When rhombohedral Al$_2$Co$_3$Ga$_2$ [R$\bar{3}$m, #166] is calculated with hybrid DFT (HSE06) (remark: doubtful: it includes the strain energy of another functional's geometry), the energy of formation is -0.18 eV per atom. When O replacing P in rhombohedral As$_3$La$_8$NP$_3$ [R$\bar{3}$m, #166] (1 out of 6) is calculated with hybrid DFT (HSE06), the substitution energy is -1.43 eV. We ran DFT (LDA) on the trigonal As$_2$Be$_2$LiNa(11$\bar{2}$0) surface [P$\bar{3}$m1, #164] (9.5 Å slab) (remark: doubtful: it includes the strain energy of another functional's geometry) and found that its surface energy is 0.72 J/m². When a neutral vacant Pt site (site 3 of 3) in tetragonal Ga$_3$InPt$_4$Y$_2$ [P$\bar{4}$m2, #115] (30-atom cell, μ$_i$ = μ$_i$(pure element)) is calculated with DFT (PBEsol), the defect formation energy is 1.75 eV. We ran DFT (r2SCAN) on trigonal F$_9$PdPt$_2$ [P321, #150] and found that its density of states within about 0.4 eV of the Fermi level is 0.413 states/eV per atom. We ran DFT (r2SCAN) on orthorhombic AlFe$_6$GaNi$_8$ [Cmmm, #65] and found that its energy of formation is -0.18 eV per atom. When tetragonal GaNi$_2$Ti$_2$ [P4/mbm, #127] is calculated with hybrid DFT (HSE06), the theoretical band gap is 0.00 eV. When the (110) surface of RhNi4 [I4/mmm] (7.2 Å film) is calculated with hybrid DFT (HSE06) (remark: doubtful: the run may have ended in a false, metastable or unconverged electronic or spin state), the density of states within about 0.2 eV of the Fermi level is 0.306 states/eV per atom, the spin polarisation near the Fermi level is -31.54 % and the largest spin moment on one atom is 1.194 μB.